First-principles data

Formula & Space group & System & Theory & Remark & Average electron effective mass [m₀] \\
\hline
CsLu₂Br₇ & Cmmm & - & LAK & - & 0.86 \\
RbKCl2 & Fm-3m & - & OFR2 & - & 0.40 \\
Hf₃S₂Se₂Te₂ & C2 & isolated sheet, 2 layers & r2SCAN+D3(BJ) & - & 0.38 \\
CrTe₂I & C2/m & isolated sheet, 2 layers & rVV10 & doubtful & 0.68 \\